- CaCdBi2S4Br2 (C2/m): r²SCAN+rVV10 hole effective mass (harmonic mean over directions) 0.835 m_0
- Rb2KAt3 (P-3m1): r2SCAN hole effective mass (harmonic mean over directions) 0.983 m_0
- Rb4HgP2 (R-3m): r2SCAN hole effective mass (harmonic mean over directions) 2.038 m_0
- Li2ZrSe3 (C2/m): LDA hole effective mass (harmonic mean over directions) 0.389 m_0
- MgCuInS3 (Cm): HISS (remark: doubtful) hole effective mass (harmonic mean over directions) 0.636 m_0
- ZnHgS2 (I-42d): GLLB-SC hole effective mass (harmonic mean over directions) 0.349 m_0
- NaZnCdGaO4 (I-4): WC (remark: doubtful: it relaxed to a cell whose proportions differ from the given one's by over 8%) hole effective mass (harmonic mean over directions) 0.563 m_0, VRH shear modulus G 26.69 GPa, E_Hill 72.47 GPa, highest Gamma-point phonon wavenumber of the calculated cell 623.9 cm^-1, ΔE_mix vs. I-42m NaCd2GaO4 and I-42m NaZn2GaO4 -5.98 meV atom⁻¹, Poisson's ratio (Voigt–Reuss–Hill average) 0.358
- Mg3HgO4 (P3m1): r2SCAN (remark: doubtful) hole effective mass (harmonic mean over directions) 1.071 m_0
- Ca4TeO3 (Pm-3m): HSE06 hole effective mass (harmonic mean over directions) 0.476 m_0
- ordered Cd0.25Mg0.75O (Cmmm): BEEF-vdW (remark: doubtful) hole effective mass (harmonic mean over directions) 1.486 m_0
- CuInI4 (I-4): PBEsol hole effective mass (harmonic mean over directions) 0.817 m_0, VRH shear modulus G 6.23 GPa, E_Hill 15.10 GPa, c11 12.71 GPa, c12 3.37 GPa
- NaLiTa2S4 (P-3m1): SCAN hole effective mass (harmonic mean over directions) 0.585 m_0
- Rb2CdFCl3 (Immm): PBEsol hole effective mass (harmonic mean over directions) 1.046 m_0, VRH shear modulus G 10.24 GPa, E_Hill 27.19 GPa, Poisson's ratio (Voigt–Reuss–Hill average) 0.328, longitudinal wave speed cL in a polycrystal 3.336 km/s, transverse wave speed cT in a polycrystalline solid 1.689 km/s
- LiSnNO (R3m): r2SCAN hole effective mass (harmonic mean over directions) 0.898 m_0
- YGaSe2 (Pm): r2SCAN hole effective mass (harmonic mean over directions) 0.153 m_0
- CsRbTlInO4 (P2/m): WC (remark: doubtful) hole effective mass (harmonic mean over directions) 1.235 m_0